First-principles data

Calculations on an O vacancy holding one H (charge 0; as H on metal; the missing O was bonded to 2 In and 1 Ga; nearest metals Ga at 1.6 Å, In at 2.3 Å, In at 3.2 Å, Ga at 3.3 Å and In at 3.6 Å) in InGaZnO4 (amorphous, low density, 4.75 g/cm³) with hybrid DFT (HSE06) (remark: not checked against measurements; a learned potential made the glass) yield an energy relative to the average of the two neighboring charge states (positive if this form is never stable) of 0.42 eV.